According to r2SCAN ΔSCF on r2SCAN+rVV10 geometries, a surface W atom (bonded to 10 W, and to Hf of the adsorbate; level with the adsorbate-free surface's top heavy atom; one of 2 alike) beside intact adsorbed HfCp(NMe2)3 on pristine tungsten (110) substrate (0.88 nm⁻² coverage) (remark: its lab check passed, but had no case like this; partly dissociated, with a bond stretched by over 18%) has a core-level W 4f7/2 binding energy (from the Fermi level, calibrated to one measured line) of 30.88 eV, a core-level W 4f7/2 binding-energy shift (relative to the substrate's own line) of -0.51 eV, an initial-state part of the W 4f7/2 shift (relative to the substrate's own line) of -0.38 eV and a final-state (screening) part of the W 4f7/2 shift (relative to the substrate's own line) of -0.13 eV.